{"compound": "ordered Hf₀.₅Ti₀.₅N", "space_group": "C2/m", "method": "r2SCAN", "density of states within about 0.4 eV of the Fermi level [states/eV per atom]": 0.383}
{"compound": "(010) FeB-type TiSi surface", "system": "3.6 Å film", "method": "PET-OMat-S (machine-learned potential)", "surface energy [J/m2]": 1.90}